First-principles data

Calculations on Mg3SiGe2N6 [C2/m] with revTPSS (remark: doubtful) yield a mean electron mass of 0.43 electron masses.